Formula; Space group; Theory; Formation enthalpy [eV/atom]
Nb3Sb2Te5; I-43m; r2SCANh; -0.5
Nb5Ge3C; P6_3/mcm; r2SCAN meta-GGA; -0.6
BaAl2Te2Se2; Cccm; r2SCAN meta-GGA; -1.3
Zr3GeO8; I-42m; HSE06 hybrid DFT; -3.1
Cs3Ta(O2)4 (cesium tetraperoxotantalate); I-42m; r2SCAN meta-GGA; -1.6
Ca2AlTaO6; P21/c; r2SCAN meta-GGA; -3.4
HfSc4N5; Immm; DFT (PBEsol); -2.1
Co7MgSi16; Fm-3m; r2SCAN meta-GGA; -0.2
NbRh; Pmma; r2SCAN meta-GGA; -0.4
PbMg4Ti5O16; Cm; r2SCANh; -2.9
Pt3Ta; P6_3/mmc; r2SCAN meta-GGA; -0.7
Cr4InCuS8; F-43m; r2SCAN meta-GGA; -1.0
FeMnSi; Pnma; r2SCAN meta-GGA; -0.4
SrAu2SiSe4; C2221; r2SCAN+rVV10; -0.8
Dy3Cu6Sn5; Immm; r2SCAN+rVV10; -0.5
Ag3Ca3SiP2; P-62m; r2SCAN meta-GGA; -0.7